First-principles data

CoH(PF3)4 adsorbed on (100)-oriented, Co/Si-terminated CoSi after prior adsorption of 5.1 P atoms per nm² (A = 1.56 nm²) was studied in r²SCAN+rVV10//rev-vdW-DF2 (remark: the same calculation in rev-vdW-DF2 missed its lab check on clean surfaces; the slab's lower magnetic state isn't used), where its adsorption energy (negative values indicate binding) equals -0.61 eV and its coverage-induced change in adsorption energy from the clean surface (positive if weaker) equals 0.22 eV.

MoI4 adsorbed on the Si-terminated Mo3Si(110) surface precovered with 8.9 Si atoms/nm² (A = 1.35 nm²) was studied in rev-vdW-DF2 (remark: this method missed its lab check on clean surfaces), where its adsorption energy (negative values indicate binding) equals -2.86 eV.